DFT results

| Crystal | Symmetry | Case | expt. | Theory | Remark | Result |
|---|---|---|---|---|---|---|
| MgCdZn2Se4 | I-42m | - | - | MACE-MPA-0 (machine-learned potential) | - | K0 48 GPa |
| Fe4InGaN2 | P-6m2 | - | - | DFT-PBEsol | - | net spin moment 0.40 μB per atom |
| CaTaNO2 | P4mm | - | CaTaNO2 (Pnma): optical gap = 2.48 eV (powder, 298 K, approximate absorption onset, UV-Vis reflectance) | DFT-HSE06 | - | computed direct band gap 3.641 eV |
| Pb3CdS4 | Amm2 | - | - | r2SCAN+rVV10 | - | E_form -0.66 eV/atom |
| CH7N7O4 | Pc | at 1 GPa | - | r2SCAN+D3(BJ) | doubtful | me* 5.31 m_e |
| CsNaBi2Ti4O12 | Amm2 | - | - | DFT-PBEsol | doubtful | me* 0.54 m_e |
| TaV2Mo3 | I4/mmm | - | - | DFT-PBEsol | - | c33 404.6 GPa; c44 55.11 GPa; Poisson's ratio (Hill) 0.357; speed of sound (longitudinal, polycrystalline) 5.680 km/s; transverse wave speed cT in a polycrystalline solid 2.677 km/s; Debye characteristic temperature from elastic data 365.2 K |
| WHf2O6 | C2 | - | - | DFT-HSE06 | - | computed direct band gap 2.079 eV |
| Au4GeSb3 | Pm-3m | - | - | GAM | - | E_form 0.18 eV/atom |
| NiTa2O6 | P-421m | - | - | PBE0 | - | net spin moment 0.22 μB per atom |
| Ga2Al3BAs6 | Cm | -1.2% biaxial strain in the (010) plane | - | LAK | - | mh* (harmonic average over directions) 0.277 m_e |
| C2Cl3N | P21/c | at 1.5 GPa | - | r2SCAN+rVV10+SOC | - | me* 1.19 m_e |
| KAuH3 | I4/mmm | - | - | PET-OMat-S (machine-learned potential) | - | c44 8.63 GPa; Poisson's ratio (Hill) 0.226; speed of sound (longitudinal, polycrystalline) 2.245 km/s; transverse wave speed cT in a polycrystalline solid 1.336 km/s; Debye characteristic temperature from elastic data 177.7 K |
| TiAgNiGa | F-43m | - | - | AM05 | - | mean atomic volume 14.1 Å³ per atom |
| Mn4Fe4Pt | I4/mmm | - | - | DFT-PBEsol | - | density of electronic states g(E) within roughly 0.2 eV on either side of the Fermi level 1.332 states/eV per atom; electron spin polarization in an energy window around EF 31.51 %; maximum local spin moment 2.142 Bohr magnetons |
| Cr2N | I41/amd | - | - | vdW-DF3-opt2 | - | density of electronic states g(E) within roughly 0.2 eV on either side of the Fermi level 0.987 states/eV per atom |
| Mg2Hg4SSe5 | P3m1 | -3% biaxial strain in the (0001) plane | - | SevenNet-l3i5 (machine-learned potential) | - | mean atomic volume 28.0 Å³ per atom |
| Cs4TaV3N8 | P-4m2 | on the lattice of Cs4TaNb3N8 | - | DFT-r2SCAN | doubtful | mh* (harmonic average over directions) 0.341 m_e |
| LuScCu2O2Se2 | P4mm | at 20 GPa | - | mBJ | - | computed VBM–CBM gap 2.09 eV |
| InGaAlSb3 | Cm | - | - | DFT-PBEsol | doubtful: the gap is so narrow that the bands may be inverted | me* 0.02 m_e |
| TaNb2WC4 | R3m | - | - | PET-OMAD-S (machine-learned potential) | - | E_form -0.44 eV/atom |
| cubic TaC | - | +1.6% biaxial strain in the (001) plane, other dimensions held | - | MACE-MPA-0 (machine-learned potential) | without LO-TO splitting | ω_max(Γ) 425 cm⁻¹ |
| TaNb10 | C2/m | - | - | DFT-r2SCAN | - | computed VBM–CBM gap 0.00 eV |
| CoNiAl2 | Fm-3m | - | - | PET-OMat-S (machine-learned potential) | - | K0 161 GPa |
| B1 AlN | - | -0.75% uniaxial strain along [001] | unstrained AlN (phase not stated): density = 3.26 g/cm³ (298 K, hexagonal) | DFT-HSE06 | - | density 4.171 g/cm³; average nearest-neighbor distance 2.000 Å; minimum first-shell coordination distance d_min of Al 2.000 Å; d_max from Al to its first coordination shell 2.020 Å; average strain perpendicular to the loading direction 0.211 % |
| Fe5Ir | P4/mmm | - | - | DFT (LDA) | - | computed VBM–CBM gap 0.00 eV |
| LaY3Ge2Mo2O16 | C2 | +3% biaxial strain in the (010) plane, other dimensions held | - | DFT-PBEsol | doubtful | me* 2.58 m_e |
| C14H12N2S4 | P-1 | at 2 GPa | - | rVV10 | doubtful | me* 1.08 m_e |
| Sr3Lu2O5Te | P4/mmm | - | - | DFT-r2SCAN | - | c13 41.38 GPa; c33 95.77 GPa; c44 28.09 GPa; Poisson's ratio (Hill) 0.297; speed of sound (longitudinal, polycrystalline) 4.479 km/s; transverse wave speed cT in a polycrystalline solid 2.406 km/s |
| W4NiGaS8 | F-43m | - | - | DFT-HSE06 | - | computed VBM–CBM gap 0.00 eV |
| PbSbAsO6 | P312 | - | - | DFT-r2SCAN | - | computed VBM–CBM gap 2.65 eV |
| CsRuO3 | P21/c | - | - | DFT-PBEsol | not the ground state | K0 23 GPa |